Crystal & System & Theory & Remark & ¹⁷O isotropic hyperfine coupling constant [MHz] & Electron–nuclear dipolar coupling constant T for ¹⁷O (A∥ = A$_{iso}$ + 2T) [MHz] \\
\hline
monoclinic gallium(III) oxide & Mg$_\text{Ga}$ center, charge +1, spin 1, on the Ga site with 6 O at a mean 2.00 Å, about C1 symmetry, nucleus: O with 3 Ga at 1.90 to 2.05 Å, 4.64 Å from the atom with the most spin & r2SCAN on HSE06 geometries & in a test radical the isotropic part was over 25% off the all-electron value & -38.1 & -29.7 \\